Crystal  Space group  Method  Result
Ca2Ga3Ni  P63/mmc  r²SCAN  imaginary dielectric function ε2 (interband only) at 3 eV 16; imaginary dielectric function ε2 (interband only) at 5 eV 7.0
Ca3Ga8Pt3  Immm  r²SCAN  imaginary dielectric function ε2 (interband only) at 0.5 eV 46; imaginary dielectric function ε2 (interband only) at 0.75 eV 28; imaginary dielectric function ε2 (interband only) at 1 eV 26; imaginary dielectric function ε2 (interband only) at 1.25 eV 25; imaginary dielectric function ε2 (interband only) at 1.5 eV 25; imaginary dielectric function ε2 (interband only) at 2 eV 24
MgSn3  P63/mmc  r²SCAN  imaginary dielectric function ε2 (interband only) at 0.5 eV 188; imaginary dielectric function ε2 (interband only) at 0.75 eV 117; imaginary dielectric function ε2 (interband only) at 1 eV 80; imaginary dielectric function ε2 (interband only) at 1.25 eV 56; imaginary dielectric function ε2 (interband only) at 1.5 eV 38; imaginary dielectric function ε2 (interband only) at 2 eV 26
AuLa2Pt4Sn3  P-4m2  r²SCAN  imaginary dielectric function ε2 (interband only) at 3 eV 10; imaginary dielectric function ε2 (interband only) at 5 eV 7.4
InPdTh  P-62m  r²SCAN  imaginary dielectric function ε2 (interband only) at 3 eV 11; imaginary dielectric function ε2 (interband only) at 5 eV 12
Bi3Ti5Zn  P63/mcm  r²SCAN  imaginary dielectric function ε2 (interband only) at 3 eV 13; imaginary dielectric function ε2 (interband only) at 5 eV 13
BaLaNi4Si2  P-6m2  r²SCAN  imaginary dielectric function ε2 (interband only) at 3 eV 11; imaginary dielectric function ε2 (interband only) at 5 eV 6.1
Ca3CuMg  P21/m  r²SCAN  imaginary dielectric function ε2 (interband only) at 3 eV 2.4; imaginary dielectric function ε2 (interband only) at 5 eV 2.9
AgMgScSn  Pmmm  r²SCAN  imaginary dielectric function ε2 (interband only) at 3 eV 13; imaginary dielectric function ε2 (interband only) at 5 eV 8.5
Mg2Rh3Y3Zn  Amm2  r²SCAN  imaginary dielectric function ε2 (interband only) at 3 eV 13; imaginary dielectric function ε2 (interband only) at 5 eV 5.5
NbNiRuGa  I-4m2  r²SCAN  imaginary dielectric function ε2 (interband only) at 3 eV 20; imaginary dielectric function ε2 (interband only) at 5 eV 12
Al3CuZr12  P4/mmm  r²SCAN  imaginary dielectric function ε2 (interband only) at 3 eV 15; imaginary dielectric function ε2 (interband only) at 5 eV 6.4
Pd2Pt2Zn  Immm  r²SCAN  imaginary dielectric function ε2 (interband only) at 3 eV 12; imaginary dielectric function ε2 (interband only) at 5 eV 5.2
Al8Mo2W  C2/m  r²SCAN  imaginary dielectric function ε2 (interband only) at 3 eV 20; imaginary dielectric function ε2 (interband only) at 5 eV 17
CaFeSn3  I4mm  r²SCAN  imaginary dielectric function ε2 (interband only) at 3 eV 13; imaginary dielectric function ε2 (interband only) at 5 eV 7.0
HgLi3  Fm-3m  r²SCAN  imaginary dielectric function ε2 (interband only) at 0.5 eV 29; imaginary dielectric function ε2 (interband only) at 0.75 eV 50; imaginary dielectric function ε2 (interband only) at 1 eV 31; imaginary dielectric function ε2 (interband only) at 1.25 eV 12; imaginary dielectric function ε2 (interband only) at 1.5 eV 6.8; imaginary dielectric function ε2 (interband only) at 2 eV 2.6
HfMoV4  F-43m  r²SCAN  imaginary dielectric function ε2 (interband only) at 3 eV 20; imaginary dielectric function ε2 (interband only) at 5 eV 9.6
NiRhZnSn  F-43m  r²SCAN  imaginary dielectric function ε2 (interband only) at 3 eV 9.6; imaginary dielectric function ε2 (interband only) at 5 eV 9.6
IrSSe2Y4  Imma  r²SCAN  imaginary dielectric function ε2 (interband only) at 3 eV 7.4; imaginary dielectric function ε2 (interband only) at 5 eV 8.9
Au3Ca2Zn2  C2/m  r²SCAN  imaginary dielectric function ε2 (interband only) at 3 eV 5.0; imaginary dielectric function ε2 (interband only) at 5 eV 5.0
Au2InMg  P2/m  r²SCAN  imaginary dielectric function ε2 (interband only) at 3 eV 4.7; imaginary dielectric function ε2 (interband only) at 5 eV 3.1
Sc3Bi2Sb  Immm  r2SCAN+rVV10  imaginary dielectric function ε2 (interband only) at 0.5 eV 6.6; imaginary dielectric function ε2 (interband only) at 0.75 eV 5.9; imaginary dielectric function ε2 (interband only) at 1 eV 14; imaginary dielectric function ε2 (interband only) at 1.25 eV 17; imaginary dielectric function ε2 (interband only) at 1.5 eV 18; imaginary dielectric function ε2 (interband only) at 2 eV 17
Mn4Ni2GeSi  P-4m2  r²SCAN  imaginary dielectric function ε2 (interband only) at 3 eV 18; imaginary dielectric function ε2 (interband only) at 5 eV 9.5
Ta5AuS  F-43m  r²SCAN  imaginary dielectric function ε2 (interband only) at 0.5 eV 82; imaginary dielectric function ε2 (interband only) at 0.75 eV 52; imaginary dielectric function ε2 (interband only) at 1 eV 30; imaginary dielectric function ε2 (interband only) at 1.25 eV 31; imaginary dielectric function ε2 (interband only) at 1.5 eV 30; imaginary dielectric function ε2 (interband only) at 2 eV 22
Ca3Ge2Zn9  Immm  r²SCAN  imaginary dielectric function ε2 (interband only) at 0.5 eV 89; imaginary dielectric function ε2 (interband only) at 0.75 eV 60; imaginary dielectric function ε2 (interband only) at 1 eV 47; imaginary dielectric function ε2 (interband only) at 1.25 eV 34; imaginary dielectric function ε2 (interband only) at 1.5 eV 28; imaginary dielectric function ε2 (interband only) at 2 eV 22
AlGa5Ti4  P4/m  r²SCAN  imaginary dielectric function ε2 (interband only) at 3 eV 16; imaginary dielectric function ε2 (interband only) at 5 eV 15
YTi2CoIr  I4mm  r²SCAN  imaginary dielectric function ε2 (interband only) at 3 eV 16; imaginary dielectric function ε2 (interband only) at 5 eV 12
Ni4Pt3V  I4/mmm  r²SCAN  imaginary dielectric function ε2 (interband only) at 0.5 eV 164; imaginary dielectric function ε2 (interband only) at 0.75 eV 111; imaginary dielectric function ε2 (interband only) at 1 eV 69; imaginary dielectric function ε2 (interband only) at 1.25 eV 54; imaginary dielectric function ε2 (interband only) at 1.5 eV 47; imaginary dielectric function ε2 (interband only) at 2 eV 30
TiIrPtZn  I-4m2  r²SCAN  imaginary dielectric function ε2 (interband only) at 0.5 eV 12; imaginary dielectric function ε2 (interband only) at 0.75 eV 11; imaginary dielectric function ε2 (interband only) at 1 eV 13; imaginary dielectric function ε2 (interband only) at 1.25 eV 16; imaginary dielectric function ε2 (interband only) at 1.5 eV 16; imaginary dielectric function ε2 (interband only) at 2 eV 28
HfMoAl6  P4/mmm  r²SCAN  imaginary dielectric function ε2 (interband only) at 0.5 eV 7.6; imaginary dielectric function ε2 (interband only) at 0.75 eV 23; imaginary dielectric function ε2 (interband only) at 1 eV 21; imaginary dielectric function ε2 (interband only) at 1.25 eV 19; imaginary dielectric function ε2 (interband only) at 1.5 eV 23; imaginary dielectric function ε2 (interband only) at 2 eV 23
Nb5Sb2V  P-4m2  r²SCAN  imaginary dielectric function ε2 (interband only) at 3 eV 21; imaginary dielectric function ε2 (interband only) at 5 eV 9.2
CaSb2  Cmcm  r2SCAN+rVV10  imaginary dielectric function ε2 (interband only) at 3 eV 13; imaginary dielectric function ε2 (interband only) at 5 eV 7.1